Within DFT (r2SCAN), Ta in fcc Rh (at the Σ3 (111)[1-10] coherent twin STGB) (substituting for Rh, 1.33 solute atoms per nm²) is found to have a nearest-neighbor Ta-Rh distance (shortest) of 2.68 Å, a tantalum solute charge by Bader partitioning of 1.62 e and an extra boundary-normal displacement of the grains compared with the clean boundary (positive = expansion) of 0.02 Å.